Calculated properties

monoclinic C₉H₁₈ClN [P2₁, no. 4]
functional: r2SCAN+rVV10 shifted to the HSE06 gap
RI at 589 nm (5° from the c axis): 1.63
refractive index at 589 nm nearly normal to the bc plane: 1.63
refractive index at 589 nm for light polarized along b: 1.64

trigonal NaLaCdCl₆ [P-31c, no. 163]
functional: r2SCAN+rVV10 shifted to the HSE06 gap
index of refraction at 589 nm for light polarized perpendicular to the c-axis: 1.79
index of refraction for c-polarized light (589 nm): 1.75

triclinic C₁₆H₁₄O₁₀ [P-1, no. 2]
functional: r2SCAN+rVV10 shifted to the HSE06 gap
index of refraction at 589 nm along a principal axis tilted 51° from b: 1.56
RI at 589 nm (46° from the c axis): 1.93
index of refraction at 589 nm along a principal axis tilted 48° from b: 2.23

C18H17N3OS [P-1]
functional: r2SCAN+rVV10 shifted to the HSE06 gap
index of refraction at 589 nm along a principal axis tilted 54° from a: 1.55
index of refraction at 589 nm along a principal axis tilted 38° from a: 2.01
index of refraction at 589 nm along a principal axis tilted 40° from b: 2.21

orthorhombic ScFe₂Si₂ [Pbcm, no. 57]
functional: r2SCAN shifted to the HSE06 gap
refractive index along the a axis at 589 nm: 3.71
refractive index at 589 nm for light polarized along b: 4.06
index of refraction for c-polarized light (589 nm): 3.67

In6WO12 [R-3]
functional: r2SCAN shifted to the HSE06 gap
index of refraction at 589 nm for light polarized perpendicular to the c-axis: 2.21
index of refraction for c-polarized light (589 nm): 2.15

rhombohedral K₃Np₃HfS₈ [R-3m, no. 166]
functional: r2SCAN+rVV10 shifted to the HSE06 gap
index of refraction at 589 nm for light polarized perpendicular to the c-axis: 3.16
index of refraction for c-polarized light (589 nm): 2.23

Na4Tl3CoO8 [R-3m]
functional: r2SCAN shifted to the HSE06 gap
index of refraction at 589 nm for light polarized perpendicular to the c-axis: 2.38
index of refraction for c-polarized light (589 nm): 2.10

triclinic FeV₄O₁₂ [P1, no. 1]
functional: r2SCAN+U shifted to the HSE06 gap
index of refraction at 589 nm along a principal axis tilted 14° from a: 2.13
index of refraction at 589 nm along a principal axis tilted 42° from b: 2.20
RI at 589 nm (44° from the c axis): 2.36

hexagonal Sr₅Cr₃O₁₂Cl [P6₃, no. 173]
functional: r2SCAN+U shifted to the HSE06 gap
index of refraction at 589 nm for light polarized perpendicular to the c-axis: 1.99
index of refraction for c-polarized light (589 nm): 1.98

triclinic C₆H₁₆GeI₂P₂ [P-1, no. 2]
functional: r2SCAN+rVV10 shifted to the HSE06 gap
index of refraction at 589 nm along a principal axis tilted 24° from a: 1.91
index of refraction at 589 nm along a principal axis tilted 33° from b: 1.94
RI at 589 nm (13° from the c axis): 2.24

trigonal K₃PaNb₂O₉ [P-3m1, no. 164]
functional: r2SCAN shifted to the HSE06 gap
index of refraction at 589 nm for light polarized perpendicular to the c-axis: 2.21
index of refraction for c-polarized light (589 nm): 2.20

triclinic C₁₂H₂₂N₂O₂S₂ [P-1, no. 2]
functional: r2SCAN+rVV10 shifted to the HSE06 gap
index of refraction at 589 nm along a principal axis tilted 6° from b: 1.64
index of refraction at 589 nm along a principal axis tilted 32° from a: 1.72
RI at 589 nm (28° from the c axis): 1.77

KBiP2S7 [P21/c]
functional: r2SCAN+rVV10 shifted to the HSE06 gap
index of refraction at 589 nm along a principal axis tilted 10° from a: 2.56
refractive index at 589 nm for light polarized along b: 2.62
RI at 589 nm (11° from the c axis): 2.73

orthorhombic Ba₃ThS₇ [Imm2, no. 44]
functional: r2SCAN+rVV10 shifted to the HSE06 gap
refractive index along the a axis at 589 nm: 2.37
refractive index at 589 nm for light polarized along b: 2.38
index of refraction for c-polarized light (589 nm): 2.29

monoclinic Fe(BF₄)₂ [C2/m, no. 12]
functional: r2SCAN+U+rVV10 shifted to the HSE06 gap
refractive index at 589 nm for light polarized along b: 1.39
RI at 589 nm (49° from the c axis): 1.41
index of refraction at 589 nm along a principal axis tilted 36° from a: 1.42